V_O with 2 Al replacing 2 adjacent Hf near the a-HfO₂/a-In₃GaZn₂O₈ interface, 0.1 Å into the amorphous HfO2 from interface 1 by DFT (r2SCAN) (remark: one site in one model; shallow levels aren't counted; a nearby site is lower; a lower state of another sort isn't counted; includes a wider rearrangement of the stack) → stable charge state at the a-In₃GaZn₂O₈ VBM 2 e, stable charge state with the Fermi level at the conduction band minimum of a-In₃GaZn₂O₈ 0.00 e